Calculated properties

Compound  Symmetry  Case  Method  Remark  Result
silicon carbide  #186  struck Si lattice atom, 4H polytype, single trajectory of a 61.6 eV PKA on one of the inequivalent sites, coordinated by 4 C, 192-atom supercell at 0 K, recoil direction about 3° from [0001] and 3° from the direction to a bonded neighbor, impact parameter 0.1 Å with the C atom 1.9 Å ahead  r²SCAN molecular dynamics  -  PKA kinetic energy at t = 414.27 fs 0.09 eV; PKA kinetic energy at t = 621.47 fs 0.04 eV
molybdenum disulphide  -  struck Mo lattice atom, 2H polytype, coordinated by 6 S, 150-atom supercell, T = 0 K, r2SCAN+rVV10 lattice parameters, recoil direction about 3° from [0001] and 48° from the direction to a bonded neighbor, impact parameter 0.2 Å with the S atom 4.7 Å ahead, single trajectory at a recoil energy of 15.7 eV  r²SCAN molecular dynamics  -  PKA kinetic energy at t = 70.31 fs 2.80 eV; PKA kinetic energy at t = 101.7 fs 0.41 eV; PKA kinetic energy at t = 152.68 fs 0.41 eV; PKA kinetic energy at t = 226.99 fs 0.09 eV; PKA kinetic energy at t = 343.77 fs 0.05 eV
tungsten disulfide  -  struck W lattice atom, 2H phase, S coordination 6, 150 atoms, 0 K, r2SCAN+rVV10 a and c, Miller-Bravais recoil direction [0.69 0.31 -1 -0.51], 31° from the nearest bond, impact parameter 1.2 Å relative to the S atom 2.1 Å ahead, one trajectory, recoil energy 17.2 eV  r²SCAN molecular dynamics  -  PKA kinetic energy at t = 1057.87 fs 0.19 eV
InGaAs2  -  recoiling Ga atom, CuAu-ordered zinc blende structure, bonded to 4 As, 144-atom cell at 0 K, kicked about 3° off [-1-1-1], 68° from pointing at a bonded neighbour, on a line that passes 2.2 Å from the In atom 3.5 Å ahead, one trajectory after a recoil of 7.57 eV  r²SCAN molecular dynamics  -  PKA kinetic energy at t = 58 fs 3.02 eV; PKA kinetic energy at t = 91.42 fs 1.09 eV; PKA kinetic energy at t = 135.01 fs 0.31 eV; PKA kinetic energy at t = 195.01 fs 0.13 eV; PKA kinetic energy at t = 292.51 fs 0.04 eV; PKA kinetic energy at t = 435.01 fs 0.00 eV
indium phosphide  #216  struck P lattice atom, 15.7 eV PKA bonded to 4 In, 144-atom supercell, 0 K, recoil along [-0.08 -1 -0.75], 33° from the direction to a bonded neighbor, impact parameter 0.7 Å relative to the P atom 4.1 Å ahead, single trajectory  r²SCAN molecular dynamics  -  PKA kinetic energy at t = 39.76 fs 6.06 eV; PKA kinetic energy at t = 57.42 fs 1.98 eV; PKA kinetic energy at t = 87.62 fs 0.50 eV; PKA kinetic energy at t = 131.04 fs 0.11 eV; PKA kinetic energy at t = 193.65 fs 0.24 eV; PKA kinetic energy at t = 292.79 fs 0.40 eV
gallium nitride  #186  struck N lattice atom, wurtzite-type, 192-atom supercell at 0 K, one trajectory with recoil energy 29.7 eV, recoil atom 4-fold coordinated by Ga, moving toward one bonding partner ~3° off their bond axis, 3° from head-on with a bonding partner, polar angle 71° from c, Ga atom 1.9 Å along the launch line and 0.1 Å off it  r²SCAN molecular dynamics  -  PKA kinetic energy at t = 2.78 fs 23.32 eV; PKA kinetic energy at t = 3.92 fs 14.03 eV; PKA kinetic energy at t = 5.14 fs 2.95 eV; PKA kinetic energy at t = 8.18 fs 9.74 eV; PKA kinetic energy at t = 11.39 fs 15.64 eV; PKA kinetic energy at t = 17.54 fs 13.47 eV
disilicon dinitride oxide  -  struck O lattice atom, sinoite structure, axes c < b < a, PKA bonded to 2 Si, 200-atom supercell, 0 K, recoil about 3° off the line of one of its bonds, towards that neighbour, 3° from the nearest bond direction, 84° from the c axis, impact parameter 0.1 Å to the Si atom 1.6 Å ahead, single trajectory at 51.4 eV PKA energy  r²SCAN molecular dynamics  the pseudopotentials are a few % off in the closest collision  PKA kinetic energy at t = 312.28 fs 0.22 eV
AlAs  F-43m  recoiling Al atom, bonded to 4 As, 144-atom cell at 0 K, kicked along [1 1 0.17], 28° from pointing at a bonded neighbour, on a line that passes 0.5 Å from the Al atom 4.0 Å ahead, one trajectory after a recoil of 17.2 eV  r²SCAN molecular dynamics  -  PKA kinetic energy at t = 36.48 fs 6.49 eV; PKA kinetic energy at t = 54.83 fs 1.40 eV; PKA kinetic energy at t = 81.4 fs 1.06 eV; PKA kinetic energy at t = 123.01 fs 1.04 eV; PKA kinetic energy at t = 184.17 fs 0.76 eV; PKA kinetic energy at t = 273.57 fs 0.09 eV